1. Ge₂IrPt₅Si in No. 38: hybrid DFT (HSE06) energy of formation -0.55 eV/atom
2. F₄O₂Rb₂Te in No. 87: MS-PBEl energy of formation -2.03 eV/atom
3. Sb₂Zr in No. 140: MS-B86bl energy of formation -0.60 eV/atom
4. Cu₄LaPt in No. 187: PET-OMAD-S (machine-learned potential) energy of formation -0.31 eV/atom
5. CaNb2O6 in C2/m: DFT (r2SCAN) energy of formation -3.11 eV/atom; vs observed: CaNb2O6 (Pbcn): formation enthalpy -2675.2 kJ/mol (298 K)
6. Cd2Hg3SSeTe3 in Cm: TPSS (remark: doubtful: it includes the strain energy of another functional's geometry) energy of formation -0.26 eV/atom
7. BaGeSiZn₂ in No. 44: DFT (r2SCAN) energy of formation -0.29 eV/atom
8. Ag₅Ti in No. 123: rev-vdW-DF2 (remark: doubtful: it includes the strain energy of another functional's geometry) energy of formation 0.02 eV/atom
9. GePtW in No. 129: DFT (PBEsol) energy of formation -0.07 eV/atom
10. Al₂NiRuTi₂ in No. 187: OFR2 energy of formation -0.51 eV/atom
11. P₄ReTaW₂ in No. 5: DFT (PBEsol) energy of formation -0.57 eV/atom
12. Li2PdAl in F-43m: DFT (PBEsol) energy of formation -0.51 eV/atom
13. CdCs₂F₆Rb in No. 12: DFT (r2SCAN) energy of formation -2.53 eV/atom
14. CScZr₃ in No. 221: SOGGA11 energy of formation -0.42 eV/atom
15. CTi₆Zn₂ in No. 123: optPBE-vdW energy of formation -0.33 eV/atom
16. Al₂As₃BiIn₂ in No. 38: PET-OMAD-S (machine-learned potential) energy of formation -0.17 eV/atom